1. 4H-SiC (P6₃mc), S_C-O_C, 4H polytype, charge +2, on the C site with 4 Si at 1.89 Å: DFT (r2SCAN) atoms-in-molecules (AIM) charge of one carbon atom 3.5 Å from the defect's center -2.71 e, Bader charge on a single Si atom at 3.5 Å from the defect centre, the lower of 2 distinct values there 2.17 e, net Bader charge of one silicon atom located 3.5 Å from the center of the defect, for the higher-valued of 2 kinds of site there 2.71 e, mean QTAIM charge q(C) of 2 atoms 4.0 Å from the centre of the defect -2.74 e
2. bare (110)-oriented tungsten surface, C atom (bonded to 3 H and C) of intact adsorbed BuSH, coverage 0.88 per nm²: r2SCAN on r2SCAN+rVV10 geometries (remark: at best metastable, as a reacted form is lower; the hole is probably overscreened in this small cell) Q_Bader of C (final state, incl. core-hole charge) -1.11 e, Bader electrons gained by the adsorbate upon core-hole creation (overestimates the charge transfer) 0.37
3. SiO₂(101) (α-cristobalite, single SiOH: 4.9 nm⁻²), C atom (in C7H9Mn; bonded to H, 2 C and Mn; one of 4 alike) of the adsorbed product of the step O-H* + Mn(EtCp)2 → O-Mn(EtCp)* + EtCpH, coverage 0.61 per nm²: r2SCAN on r2SCAN+rVV10 geometries (remark: the product may have lower forms) Bader atomic charge q(C) in the electronic ground state -0.20 e, Q_Bader of C (final state, incl. core-hole charge) -1.27 e, Bader electrons gained by the adsorbate upon core-hole creation (overestimates the charge transfer) 0.12, max–min spread in initial-state C 1s chemical shifts among like atoms 0.20 eV
4. bare (001) surface of monoclinic HfO₂, C atom (in C4H10Al; bonded to 2 H, C and Al, and to Hf of the surface) of reacted AlEt3 (split into C4H10Al (on Hf and O) and C2H5 (on Hf)), coverage 0.95 per nm²: r2SCAN on r2SCAN+rVV10 geometries (remark: the surface is metastable, as it has a lower form; other products may be lower) Bader atomic charge q(C) in the electronic ground state -0.76 e, Q_Bader of C (final state, incl. core-hole charge) -1.36 e, Bader electrons gained by the adsorbate upon core-hole creation (overestimates the charge transfer) 0.21
5. hydroxylated monoclinic ZrO2(-111), with 4.5 bridging OH per nm², C atom (bonded to 3 H and Si; one of 3 alike) of intact adsorbed SiHMe3, coverage 0.75 per nm²: r2SCAN on r2SCAN+rVV10 geometries Bader atomic charge q(C) in the electronic ground state -0.77 e, Q_Bader of C (final state, incl. core-hole charge) -1.40 e, Bader electrons gained by the adsorbate upon core-hole creation (overestimates the charge transfer) 0.07, max–min spread in initial-state C 1s chemical shifts among like atoms 0.08 eV
6. bare cubic TaN(100), distorted, C atom (bonded to 2 O, and to N and 2 Ta of the surface) of intact adsorbed CO2, coverage 0.65 per nm²: r2SCAN on r2SCAN+rVV10 geometries (remark: the thin slab distorts; the surface is metastable, as it has a lower form; a bond of the surface opens) Bader atomic charge q(C) in the electronic ground state 1.29 e, Q_Bader of C (final state, incl. core-hole charge) 0.20 e, Bader electrons gained by the adsorbate upon core-hole creation (overestimates the charge transfer) 1.25
7. (2×1)-reconstructed Si(100) surface with one Si–OH and one Si–H per dimer, all Si–OH on the same side of the row, C atom (in a molecule with no bond to the surface; bonded to H, O and C) of intact adsorbed benzaldehyde, coverage 0.85 per nm²: r2SCAN on r2SCAN+rVV10 geometries (remark: the surface is metastable, as it has a lower form; at best metastable, as a reacted form is lower) Bader atomic charge q(C) in the electronic ground state 0.91 e
8. bare (111)-oriented iridium surface, C atom (in CH3; bonded to 3 H, and to Ir of the surface) of the adsorbed product of the step AlMe2(OiPr) → AlMe(OiPr)* + Me*, coverage 0.98 per nm²: r2SCAN on r2SCAN+rVV10 geometries (remark: the product may have lower forms) Bader atomic charge q(C) in the electronic ground state -0.18 e, Q_Bader of C (final state, incl. core-hole charge) -1.09 e, Bader electrons gained by the adsorbate upon core-hole creation (overestimates the charge transfer) 0.72
9. Ru(0001), with a quarter layer of O in hcp hollows (2×2), C atom (in C2H6In; bonded to 3 H and In; one of 2 alike) of the adsorbed product of the step InMe3 → InMe2* + Me*, coverage 0.99 per nm²: r2SCAN on r2SCAN+rVV10 geometries (remark: the product may have lower forms) Bader atomic charge q(C) in the electronic ground state -0.39 e, Q_Bader of C (final state, incl. core-hole charge) -1.22 e, Bader electrons gained by the adsorbate upon core-hole creation (overestimates the charge transfer) 0.51
10. pristine (0001) facet of hexagonal-phase La₂O₃, C atom (in C4F3; bonded to 2 C and F) of reacted hexafluorobutadiene (split into 3 × F (on La) and C4F3 (on La and O)), coverage 0.83 per nm²: r2SCAN on r2SCAN+rVV10 geometries (remark: other products may be lower; a little less sure, as it converged slowly) Q_Bader of C (final state, incl. core-hole charge) -0.50 e, Bader electrons gained by the adsorbate upon core-hole creation (overestimates the charge transfer) 0.33
11. bare (110)-oriented copper surface, C atom (in C6H5CoO; bonded to O and Co, and to 2 Cu of the surface) of the adsorbed product of the step CoCp(CO)2 → Co(C5H5)(CO)* + CO*, coverage 0.93 per nm²: r2SCAN on r2SCAN+rVV10 geometries (remark: the product may have lower forms) Bader atomic charge q(C) in the electronic ground state 0.66 e, Q_Bader of C (final state, incl. core-hole charge) -0.01 e, Bader electrons gained by the adsorbate upon core-hole creation (overestimates the charge transfer) 0.98
12. AlN, Ca_Al-C_N, charge 0, atom: C with 3 Al at 1.94 to 2.00 Å and 1 Ca at 2.22 Å, part of the defect: DFT (r2SCAN) ground-state q_Bader(C) -1.83 e